First-principles data

compound; symmetry; case; functional; remark; result; experimental value
PbSe2; I4/mcm, no. 140; vanadium incorporated on the Pb sublattice, 6.25% V; HSE06; -; maximum spin magnetic moment on a single atom 2.482 μB; -
DyNbO4(010) slab; C2/c, no. 15; 5.5 Å film; PBEsol; -; maximum spin magnetic moment on a single atom 4.795 μB; -
Cs6Li6Fe6AsS11; P1; -; r²SCAN; -; maximum spin magnetic moment on a single atom 3.396 μB; -
Mo2Se2Te4V; P3m1, no. 156; -; rMS-RPBEl; -; maximum spin magnetic moment on a single atom 1.232 μB; -
Ca2MnI6; R-3; -; LDA; -; maximum spin magnetic moment on a single atom 4.293 μB; -
Br6CsMn2Rb; P-6m2, no. 187; -; r²SCAN+rVV10; not the ground state; "maximum spin magnetic moment on a single atom 4.582 μB; energy of mixing ΔE_mix (reference states: CsMnBr3 and RbMnBr3, both in space group P63/mmc) 1.078 meV/atom"; -
AgCNO; P2_1/m, no. 11; Ta incorporated on the Ag sublattice, 1 in 8; r²SCAN+D3(BJ); doubtful; maximum spin magnetic moment on a single atom 0.725 μB; -
Ba2O9V3; P2_1, no. 4; -; optB86b-vdW; -; maximum spin magnetic moment on a single atom 0.917 μB; -
Rb2NaMnH6; P-3m1; (11-20) surface, 11.9 Å film; PBEsol; doubtful: two programs disagree under PBEsol; maximum spin magnetic moment on a single atom 1.810 μB; -
Cl4CrRb2(100) slab; I4/mmm, no. 139; 5.0 Å film; HSE06; -; maximum spin magnetic moment on a single atom 3.597 μB; -
N2VY(11-20) slab; P6_3/mmc, no. 194; 7.7 Å film; PBEsol; -; maximum spin magnetic moment on a single atom 0.559 μB; -
LiNbO6Sc2; R3, no. 146; Ti incorporated on the Nb sublattice, 1 in 4; PBEsol+U; doubtful: differences from other cells or methods may come from unequal k-meshes, smearings or other settings; maximum spin magnetic moment on a single atom 0.239 μB; -
CuF6NiSr; C2, no. 5; -; r²SCAN+rVV10; -; maximum spin magnetic moment on a single atom 1.755 μB; -
CrNaSe2; P-3m1, no. 164; -; PBEsol; -; maximum spin magnetic moment on a single atom 2.937 μB; CrNaSe2 (R-3m): ordered moment = 2.3 μB (for Cr, neutron diffraction)
cubic perovskite Cl3CsMn; -; -; r²SCAN+rVV10; -; maximum spin magnetic moment on a single atom 4.534 μB; -
Ni2GeO4; Fd-3m; -; PBEsol+U; -; maximum spin magnetic moment on a single atom 1.784 μB; ordered moment = 2.2 μB (cubic, for Ni, 4.2 K)
Mg4NiO5(100) slab; C2/m, no. 12; 12.8 Å film; r²SCAN; -; maximum spin magnetic moment on a single atom 1.664 μB; -
Pt2S3Se3V; Cm, no. 8; 2D sheet, 1 layer; HSE06+D3(BJ); -; maximum spin magnetic moment on a single atom 1.302 μB; -
monoclinic O4WZn; -; Re incorporated on the W sublattice, 1 in 4; r²SCAN+D3(BJ)-ATM; doubtful: differences from other cells or methods may come from unequal k-meshes, smearings or other settings; maximum spin magnetic moment on a single atom 0.447 μB; -
Ba2IrO6Sr; C2/m, no. 12; -; r²SCAN; -; maximum spin magnetic moment on a single atom 1.642 μB; -
ClOPu; P4/nmm, no. 129; -; sX-LDA; -; maximum spin magnetic moment on a single atom 4.999 μB; -
Ho2CN2O2; P-3m1; -; HSE06; -; maximum spin magnetic moment on a single atom 3.946 μB; -
W6PCl17; Imm2; neutral F interstitial, 24-atom cell; rVV10; doubtful: the result may have an error that comes from the set-up or the analysis; maximum spin magnetic moment on a single atom 0.477 μB; -
F6NiPd(11-20) slab; R-3, no. 148; 9.8 Å film; HSE06; -; maximum spin magnetic moment on a single atom 1.784 μB; -
F6MnNi(11-20) slab; R-3, no. 148; 4.9 Å film; r²SCAN+rVV10; -; maximum spin magnetic moment on a single atom 3.185 μB; -
hexagonal perovskite Ba5O15Ta4; -; Na incorporated on the Ba sublattice (site 1 of 3), 1 in 5; r²SCAN; -; maximum spin magnetic moment on a single atom 0.084 μB; -
H4Na2NiO10Se2; P-1, no. 2; -; LDA+U; -; maximum spin magnetic moment on a single atom 1.730 μB; -
C24Mg15Na; Cm, no. 8; -; mBEEF; doubtful: the moment doesn't fit the electron count, so bands are partly filled on this k-mesh; maximum spin magnetic moment on a single atom 0.079 μB; -
F6MgZr; Fm-3m, no. 225; Nb incorporated on the Zr sublattice, 1 in 4; r²SCAN; doubtful; maximum spin magnetic moment on a single atom 0.612 μB; -
Mn3S8Y3; R-3m, no. 166; Ni incorporated on the Mn sublattice (4-fold site), 1 in 6; PBEsol; not the ground state; maximum spin magnetic moment on a single atom 4.064 μB; -
Ba2CuIrO6; I4/m, no. 87; -; HISS; not the ground state; maximum spin magnetic moment on a single atom 1.531 μB; -
double perovskite Cs2NaSbCl6; Fm-3m; neutral Sb vacancy, 40-atom cell; r²SCAN; -; maximum spin magnetic moment on a single atom 0.199 μB; -